[DFT-HSE06] Mo3S2Se4, neutral Mo vacancy (next to 1 S and 5 Se) in a sheet, 27-atom cell: thickness d from the bottommost to the topmost atom = 3.478 angstrom, average outward breathing displacement of the defect's nearest neighbours = -0.114 angstrom, maximum change in position of a host atom = 0.333 angstrom
[DFT-r2SCAN] MgHgZnS3 (P3m1, no. 156), In_Hg (site 2 of 2), substitution level 1/8: a-axis lattice constant = 3.996 angstrom, unit-cell parameter c = 19.81 angstrom, doped-site bond distance d_avg, averaged over the 4 nearest neighbours = 2.504 angstrom, relative change in volume per atom = 0.755 %